## ZnNiY2 (P2_1/m), (1 0 -1) face
the study of adsorption in HSE06+D4 (starting from r2SCAN's structures) results
energy change on hydrogen adsorption using the HSE06 hybrid functional with Grimme's D4 dispersion: -0.99 eV
energy of adsorption of CH3 from the D4-corrected HSE06 hybrid functional: -0.14 eV
HSE06+D4 adsorption energy difference ΔE_H* − ΔE_CH3*: -0.85 eV

## Bi2O2S (Pnnm), (0 1 0) face
the study of adsorption in HSE06+D4 (starting from r2SCAN's structures) results
remark: at this coverage
energy change on hydrogen adsorption using the HSE06 hybrid functional with Grimme's D4 dispersion: 0.73 eV

## Nb2TaTe6 (C2/m), (2 0 -1) face
the study of adsorption in HSE06+D4 (starting from r2SCAN+rVV10's structures) results
energy change on hydrogen adsorption using the HSE06 hybrid functional with Grimme's D4 dispersion: 0.17 eV

## SrCaSi (Pnma), (001) surface
the study of adsorption in HSE06+D4 (starting from r2SCAN's structures) results
remark: at this coverage
energy change on hydrogen adsorption using the HSE06 hybrid functional with Grimme's D4 dispersion: -0.42 eV

## MgRuB (Pnma), (101) surface
the study of adsorption in HSE06+D4 (starting from r2SCAN's structures) results
energy change on hydrogen adsorption using the HSE06 hybrid functional with Grimme's D4 dispersion: -0.861 eV

## Ta3GaN (Cmcm), (130) surface
the study of adsorption in HSE06+D4 (starting from r2SCAN's structures) results
energy change on hydrogen adsorption using the HSE06 hybrid functional with Grimme's D4 dispersion: -0.97 eV
energy of adsorption of OH from the D4-corrected HSE06 hybrid functional: -1.29 eV
HSE06+D4 adsorption energy difference ΔE_H* − ΔE_OH*: 0.32 eV

## Cu6Pd6Ho (Immm), (0 0 1) face
the study of adsorption in HSE06+D4 (starting from r2SCAN's structures) results
energy change on hydrogen adsorption using the HSE06 hybrid functional with Grimme's D4 dispersion: -0.81 eV
energy of adsorption of CO from the D4-corrected HSE06 hybrid functional: -1.58 eV
HSE06+D4 adsorption energy difference ΔE_H* − ΔE_CO*: 0.78 eV

## Hf2N (P4_2/mnm), (1 1 1) face
the study of adsorption in HSE06+D4 (starting from r2SCAN's structures) results
energy change on hydrogen adsorption using the HSE06 hybrid functional with Grimme's D4 dispersion: -1.39 eV

## AlPd5P (P4/mmm), (1 1 2) face
the study of adsorption in HSE06+D4 (starting from r2SCAN's structures) results
energy change on hydrogen adsorption using the HSE06 hybrid functional with Grimme's D4 dispersion: -0.88 eV
energy change on sulfur adsorption using the HSE06 hybrid functional with Grimme's D4 dispersion: -1.59 eV
hydrogen adsorption energy minus sulfur adsorption energy using HSE06 with the D4 dispersion correction: 0.71 eV

## Cu2La (P6/mmm), (10-11) face
the study of adsorption in HSE06+D4 (starting from r2SCAN's structures) results
energy change on hydrogen adsorption using the HSE06 hybrid functional with Grimme's D4 dispersion: -0.81 eV

## Zr5BN4 (I4/m), (0 0 1) face
the study of adsorption in HSE06+D4 (starting from r2SCAN's structures) results
energy change on hydrogen adsorption using the HSE06 hybrid functional with Grimme's D4 dispersion: -0.37 eV

## rock-salt ZrB, (1 0 0) face
the study of adsorption in HSE06+D4 (starting from r2SCAN's structures) results
energy change on hydrogen adsorption using the HSE06 hybrid functional with Grimme's D4 dispersion: -1.341 eV

## In2Ni3Se2 shandite, (0001) face
the study of adsorption in HSE06+D4 (starting from r2SCAN's structures) results
energy change on hydrogen adsorption using the HSE06 hybrid functional with Grimme's D4 dispersion: -0.33 eV
energy of adsorption of CO from the D4-corrected HSE06 hybrid functional: -1.00 eV
HSE06+D4 adsorption energy difference ΔE_H* − ΔE_CO*: 0.67 eV